rock-salt AsIn in Fm-3m, -4.5% uniaxial strain along [110], other dimensions held; GGA-PBEsol; average DOS within approximately ±0.2 eV of the Fermi level 0.526 states/eV per atom; Fermi-surface average of vF 8.533 10⁵ m/s; σ_uniaxial (tensile > 0) -6.313 GPa
Ni3Se4V in P-43m; optB88-vdW; average DOS within approximately ±0.2 eV of the Fermi level 1.300 states/eV per atom
WPt2Ni in I4/mmm, on the lattice of WRu2Ni; HSE; average DOS within approximately ±0.2 eV of the Fermi level 0.453 states/eV per atom; DOS spin polarization near EF 14.71 %; highest spin moment of any atom 0.153 μB
AgGaZn2 in R3m, +3.38% shear strain between [1-100] and [11-20]; N12; average DOS within approximately ±0.2 eV of the Fermi level 0.280 states/eV per atom; Fermi-surface average of vF 10.05 10⁵ m/s; strain energy Es 1.169 meV atom⁻¹; stress in shear 0.645 GPa
Nb2RhV in P4/mmm, +4.5% biaxial strain in the (001) plane; DFT-LDA; average DOS within approximately ±0.2 eV of the Fermi level 0.995 states/eV per atom; Fermi-surface average of vF 2.957 10⁵ m/s
AsCuFSr in P4/nmm, +1.12% shear strain between [100] and [001]; r²SCAN; average DOS within approximately ±0.2 eV of the Fermi level 0.357 states/eV per atom; strain energy Es 0.301 meV atom⁻¹; stress in shear 0.469 GPa
AuBaInPt in R3m; r²SCAN-L; average DOS within approximately ±0.2 eV of the Fermi level 0.473 states/eV per atom; Fermi-surface average of vF 6.454 10⁵ m/s
Co3CuTi4 in Pmmm, +1.5% shear strain between [100] and [010]; r²SCAN (remark: doubtful); average DOS within approximately ±0.2 eV of the Fermi level 0.601 states/eV per atom; DOS spin polarization near EF 44.10 %; highest spin moment of any atom 1.466 μB; strain energy Es 0.852 meV atom⁻¹; stress in shear 1.354 GPa
AuNb3 in Cmmm; rev-vdW-DF2; average DOS within approximately ±0.2 eV of the Fermi level 0.724 states/eV per atom; Fermi-surface average of vF 4.472 10⁵ m/s
Ti5Si in R32; r²SCAN; average DOS within approximately ±0.2 eV of the Fermi level 0.799 states/eV per atom
AgNiY in Imma; GGA-PBEsol; average DOS within approximately ±0.2 eV of the Fermi level 0.671 states/eV per atom; Hill shear modulus 39.26 GPa; polycrystalline Young's modulus (Hill) 105.1 GPa; intraband plasma frequency ωp (isotropic average) 3.815 eV; ρ × λ (directional average) 13.64 10⁻¹⁶ Ω m²; Poisson's ratio (Voigt–Reuss–Hill average) 0.339
LuMn2Si2 in I4/mmm; LDA+U; average DOS within approximately ±0.2 eV of the Fermi level 0.536 states/eV per atom; DOS spin polarization near EF 14.18 %; highest spin moment of any atom 1.577 μB
Mo2W5 in R-3m, on the lattice of Ta2W5; OFR2; average DOS within approximately ±0.2 eV of the Fermi level 0.490 states/eV per atom
IrNiGeSi in Pmn21; DFT-LDA; average DOS within approximately ±0.2 eV of the Fermi level 0.185 states/eV per atom
AuCd2Zr in P4/mmm; HSE; average DOS within approximately ±0.2 eV of the Fermi level 0.606 states/eV per atom; Fermi-surface average of vF 5.598 10⁵ m/s
BaPtGa3 in I4mm; DFT-LDA; average DOS within approximately ±0.2 eV of the Fermi level 0.486 states/eV per atom